carbon-doped oxide (SiCOH) with one CH3 for every three Si (amorphous Si30C10O55H30 model), one He atom, min.-energy site, 1 cell, d(center–nearest atom) = 2.77 Å in pristine glass, min. contact d(He···H) = 2.79 Å by PBE0-D3(BJ) on r²SCAN+rVV10 geometries (remark: not checked against measurements; the glass is a bond-switching model) => solution energy (from the free gas, negative if bound) -0.05 eV